Task: estimate the r2SCAN+rVV10 result for the reaction P-O + H2S → P-SH + H-O of one molecule with one P-O bond in Si28B6P4O75 glass (a borophosphosilicate with Si, B and P in the atomic proportions 14:3:2) (at one 1.59 Å bond picked as typical, with the attacked P bonded to 4 O, and the leaving O to 1 P and 1 Si at an angle of 129° to the bond, before the molecule comes) (remark: the glass is a bond-switching model).
Answer: Bader charge on the attacked P atom 3.75 e and Bader charge on the leaving O atom -1.60 e

Q: What does r2SCAN+rVV10 give for the reaction P-O + CH3OH → P-OCH3 + H-O of one molecule with one P-O bond in P2O5-SiO2 glass with an atomic ratio Si:P of 8:1 (model composition Si32P4O74) (a single P–O bond of 1.59 Å picked for a low-lying TS, where the attacked P has 4 O neighbours and the leaving O has 1 P and 1 Si, inclined at 136° to the bond, at the TS) (remark: the glass is a bond-switching model; the highest of 2 saddles; the H passes by way of another atom; a higher saddle may lie on the way)?
A: The Bader charge on the attacked P atom is 3.73 e, the Bader charge on the leaving O atom is -1.59 e, the net atomic charge of the molecule's O from Bader analysis is -1.23 e and the net atomic charge of the transferred H from Bader analysis is 0.62 e.